DFT results

RuNbO4 (P-421m), (100) surface plane, 9.6 Å thick layer / DFT-r2SCAN / density of states within about 0.2 eV of the Fermi level: 0.308 states/eV per atom
Pd2Ge3 (Pnma), (100) surface, 8.4 Å film / DFT-HSE06 (remark: doubtful) / density of states within about 0.2 eV of the Fermi level: 0.591 states/eV per atom
SrAuCuSi2 (I-4m2), (100) surface plane, 8.5 Å thick layer / WC / density of states within about 0.2 eV of the Fermi level: 0.375 states/eV per atom
Nb2CSb (R-3m), (11-20) surface, 6.5 Å film / MS-PBEl / density of states within about 0.2 eV of the Fermi level: 0.798 states/eV per atom
tantalum diselenide (TaSe2) (R-3m), free-standing 2D crystal, 1 monolayer / optB88-vdW / density of states within about 0.2 eV of the Fermi level: 0.636 states/eV per atom
Bi3Te4 (R-3m) / DFT (LDA) (remark: doubtful) / density of states within about 0.2 eV of the Fermi level: 0.464 states/eV per atom
ZnInSn (F-43m) / HISS (remark: doubtful) / density of states within about 0.2 eV of the Fermi level: 0.405 states/eV per atom / mean Fermi velocity: 12.78 10⁵ m/s
PtFeO2, (11-20) slab, film thickness ~8 Å, plane indexed on the ordered lattice, Ni replacing the outermost Fe atoms / DFT-PBEsol / density of states within about 0.2 eV of the Fermi level: 0.825 states/eV per atom / spin polarisation near the Fermi level: -45.65 % / largest spin moment on one atom: 1.284 μB
YbCuSb2 (P4/nmm) / DFT-HSE06 / density of states within about 0.2 eV of the Fermi level: 0.368 states/eV per atom
Fe2CoPd3 (P4/mmm) / DFT-PBEsol / density of states within about 0.2 eV of the Fermi level: 0.853 states/eV per atom / spin polarisation near the Fermi level: -67.55 % / shear modulus (Hill average): 93.42 GPa / Young's modulus (Hill average): 242.6 GPa / elastic constant C11: 373.3 GPa / elastic constant C12: 75.92 GPa
Ti5Mo3 (P4/mmm), (110) surface plane, 6.7 Å thick layer / DFT (LDA) / density of states within about 0.2 eV of the Fermi level: 1.646 states/eV per atom
Co3Zn (P4/mmm), (110) surface plane, 7.1 Å thick layer / DFT (LDA) / density of states within about 0.2 eV of the Fermi level: 1.340 states/eV per atom / spin polarisation near the Fermi level: -70.39 % / largest spin moment on one atom: 1.754 μB
Y3CoTe (P21/m) / SG4 / density of states within about 0.2 eV of the Fermi level: 0.762 states/eV per atom
Mn4GaAl (Cmmm), (100) surface plane, 3.9 Å thick layer / DFT-PBEsol (remark: doubtful) / density of states within about 0.2 eV of the Fermi level: 0.890 states/eV per atom / spin polarisation near the Fermi level: -2.68 % / largest spin moment on one atom: 1.066 μB
Hf4ZrC5 (I4/m), (100) surface plane, 14.6 Å thick layer / HISS / density of states within about 0.2 eV of the Fermi level: 0.068 states/eV per atom
RuZn4 (I4/m), (110) surface, 8.8 Å film / DFT-r2SCAN / density of states within about 0.2 eV of the Fermi level: 0.291 states/eV per atom